First-principles data

crystal	symmetry	system	functional	remark	result
tetragonal (P42/nmc) Hf0.5Zr0.5O2 with Gd on 6.25% of the cation sites and compensating vacancies on 1.56% of the O sites	-	clamped to the polar phase's (001) plane at -3% biaxial strain, in its own lowest orientation, one quasi-random Hf15Zr15Gd2O63 cell	r2SCAN+rVV10	not checked against measurements	shortest edge of the pseudocubic cell 4.906 Å; middle edge of the pseudocubic cell 5.111 Å; longest edge of the pseudocubic cell 5.228 Å
OH-terminated amorphous SiO$_{2}$ (4.1 OH nm⁻²)	-	reaction O-H* + Ru(cymene)(chd) → O-Ru(chd)(cymene·H)* (Ru(cymene)(chd) = (1,3-cyclohexadiene)(p-cymene)ruthenium), 1.45 nm² periodic slab, gas held at 10 Pa	transition-state theory on HSE06-D3(BJ)//r2SCAN+rVV10	r2SCAN+rVV10 missed its lab check on sticking probabilities; a lower path may exist; one patch of a glass that a learned potential made; the adsorbed and transition states count from slightly different forms of the surface; the product can fall back, so it assumes a further step that takes 1 s; the reference surface relaxed to a lower form; the slab has a lower form; with estimated vibrations	log10 of the net rate per site in s⁻¹, ignoring competing reactions (150 °C) -8.0; log10 of the net rate per site in s⁻¹, ignoring competing reactions (250 °C) -9.4; log10 of the net rate per site in s⁻¹, ignoring competing reactions (350 °C) -10.5; log10 of the net rate per site in s⁻¹, ignoring competing reactions (450 °C) -11.3
the gas-phase reaction AlCl2(OiPr) → AlCl2 + OiPr	-	-	r2SCAN-D4//PBE0-D3(BJ)	not checked against measurements	bond dissociation enthalpy at 298 K 448.8 kJ/mol
amorphous InGaZnO4 (cooled at 270 K/ps)	-	O atom (neighbours Ga at 1.83 Å (which has 4 O), In at 2.10 Å (4 O), In at 2.19 Å (4 O); 2.53 Å from the defect) at interstitial H (charge -1; as H on metal; nearest metals Ga at 1.7 Å, In at 2.0 Å, In at 2.7 Å, Ga at 3.1 Å and Ga at 3.1 Å)	HSE06 ΔSCF on r2SCAN geometries	not checked against measurements; a learned potential made the glass; usually not the lowest form at this charge; without the cell's charged background, about 0.2 eV higher per unit of positive charge	core-level O 1s binding-energy shift (relative to its element's mean in the defect-free film) 0.08 eV
the gas-phase reaction AlEt3(C2H4) → AlEt3 + C2H4	-	-	PBE0-D3(BJ)	a ligand is only loosely held	shortest Al-C distance to the leaving ligand in the reactant 2.602 Å; longest Al-C distance to the leaving ligand in the reactant 2.609 Å; total Wiberg-Mayer bond order to the leaving ligand 0.27; Bader charge on the leaving ligand in the reactant 0.00 e; electronic dissociation energy to unrelaxed fragments 59 kJ/mol
diamond cubic Si	Fd$\bar{3}$m	substitutional N impurity neighboring a substitutional C impurity, charge 0, spin 1/2, about C3v symmetry, nucleus: Si with 4 Si at 2.35 to 2.38 Å, 3.38 Å from the atom with the most spin, mean of 3 alike	HSE	sensitive to the k-mesh; rough, as it's sensitive to the k-mesh; the isotropic part lacks core polarization	isotropic ²⁹Si hyperfine coupling a -35.0 MHz; axial ²⁹Si hyperfine coupling b (A∥ = a + 2b) -7.22 MHz
Fe_3 on single-layer MoS$_{2}$	-	-	r2SCAN+rVV10	this method missed its lab check; reactions weren't searched for, so a lower one may exist	energy of a form that breaks surface bonds, relative to the lowest intact form -2.66 eV
MoP	P-6m2	dissolved Al, rich limits set by the pure elements or spontaneous vacancies, ignoring other compounds	PBEsol on r2SCAN geometries	not checked against measurements	equilibrium activation energy of diffusion as an interstitial, from its most stable site (Mo-rich) 5.59 eV; equilibrium activation energy of diffusion as an interstitial, from its most stable site (P-rich) 5.05 eV
amorphous In-Ga-Zn oxide (In:Ga:Zn = 2:1:1)	-	O atom (bonded to 4 In; 3.02 Å from the defect) at interstitial H (charge +1; as a hydroxyl; nearest metals Zn at 2.5 Å, In at 2.6 Å, In at 2.7 Å, In at 2.9 Å and In at 3.2 Å)	r²SCAN	such values missed their lab check; a learned potential made the glass	quadrupole coupling C_Q of ¹⁷O 2.80 MHz; field-gradient asymmetry η 0.16
amorphous mixed oxide of indium, gallium and zinc in the atomic proportions 3:1:1	-	O atom (bonded to 1 In, 1 Ga and 1 Zn at 1.82 to 2.10 Å), pristine structure from quench run 3	HSE06 on r2SCAN geometries	such values missed their lab check; a learned potential made the glass; the sign means little, as η is near 1	quadrupole coupling C_Q of ¹⁷O 4.05 MHz
Al(acac) adsorbed on Ru(0001)	-	acac: acetylacetonate	RPBE//rev-vdW-DF2	the same calculation in rev-vdW-DF2 missed its lab check	formation energy (against Al(s), CH4(g), H2O(g) and H2(g)) 4.87 eV
LuRu	Pm-3m	-	HSE	not checked against measurements	Fermi surface area summed over both spins 39.7 Å⁻²; mean Fermi velocity 9.73 ×10⁵ m/s; density of states at the Fermi level 0.469 states/(eV atom)